La2ScTiO6 in P4/mmm / GGA-PBE / density of electronic states g(E) within roughly 0.2 eV on either side of the Fermi level: 0.498 states/eV per atom / electron spin polarization in an energy window around E_F: 13.73 % / largest on-site spin moment: 0.199 Bohr magnetons
zirconium tin telluride (ZrSnTe4), sheet / LDA / density of electronic states g(E) within roughly 0.2 eV on either side of the Fermi level: 0.340 states/eV per atom
lithium lead silicide (LiPbSi) in P63/mmc, hexagonal / GGA-PBE (remark: doubtful) / density of electronic states g(E) within roughly 0.2 eV on either side of the Fermi level: 0.415 states/eV per atom
NbSSe in P-6m2, hexagonal, +0.5% uniaxial strain along [1-100] / PBE+D3(BJ) (remark: doubtful: the differences between the cells may be largely numerical noise or rounding) / density of electronic states g(E) within roughly 0.2 eV on either side of the Fermi level: 0.900 states/eV per atom
cesium gallium rhenium oxide (CsGaRe2O6) in P4/mmm, tetragonal, -3% biaxial strain in the (001) plane, other dimensions held / GGA-PBEsol / density of electronic states g(E) within roughly 0.2 eV on either side of the Fermi level: 0.540 states/eV per atom / electron spin polarization in an energy window around E_F: -30.54 % / mean in-plane stress σ_∥ (positive = tensile): -15.02 GPa
TlAl in Cmmm / GGA-PBEsol / density of electronic states g(E) within roughly 0.2 eV on either side of the Fermi level: 0.447 states/eV per atom / average band velocity magnitude at E_F: 13.52 10⁵ m/s
CoNi2CuAl4 in Pmmm, +1.5% uniaxial strain along [001] / LDA / density of electronic states g(E) within roughly 0.2 eV on either side of the Fermi level: 0.475 states/eV per atom
Hf4CN3 in Cmmm, orthorhombic / LDA / density of electronic states g(E) within roughly 0.2 eV on either side of the Fermi level: 0.246 states/eV per atom
Ti2CSn MAX phase in P63/mmc, hexagonal, +1.5% shear strain between [11-20] and [1-100] / GGA-PBEsol (remark: doubtful: the k-mesh, or the interpolation on it, may be too coarse) / density of electronic states g(E) within roughly 0.2 eV on either side of the Fermi level: 0.472 states/eV per atom
delta′-niobium nitride in P63/mmc, hexagonal, +2% uniaxial strain along [0001] / optB88-vdW / density of electronic states g(E) within roughly 0.2 eV on either side of the Fermi level: 0.196 states/eV per atom / average band velocity magnitude at E_F: 3.989 10⁵ m/s / E_strain: 7.299 meV atom⁻¹ / σ (uniaxial, tension positive): 10.89 GPa
titanium tin telluride (TiSnTe4) in P3m1, trigonal / GGA-PBEsol / density of electronic states g(E) within roughly 0.2 eV on either side of the Fermi level: 0.595 states/eV per atom
hafnium tantalum niobium carbide (HfTa2NbC4) in P2/m, monoclinic / MS2 / density of electronic states g(E) within roughly 0.2 eV on either side of the Fermi level: 0.310 states/eV per atom
hafnium nitride (Hf3N2) in R3m, rhombohedral / GGA-PBEsol / density of electronic states g(E) within roughly 0.2 eV on either side of the Fermi level: 0.589 states/eV per atom
platinum cobalt nickel boride (PtCoNi2B2) in Fmm2, orthorhombic / r²SCAN / density of electronic states g(E) within roughly 0.2 eV on either side of the Fermi level: 0.553 states/eV per atom / electron spin polarization in an energy window around E_F: -10.56 % / largest on-site spin moment: 1.390 Bohr magnetons
Li2Be2CTe in P4mm, tetragonal / LDA / density of electronic states g(E) within roughly 0.2 eV on either side of the Fermi level: 0.166 states/eV per atom
MoReSTe3 in P3m1, trigonal / GGA-PBE / density of electronic states g(E) within roughly 0.2 eV on either side of the Fermi level: 0.528 states/eV per atom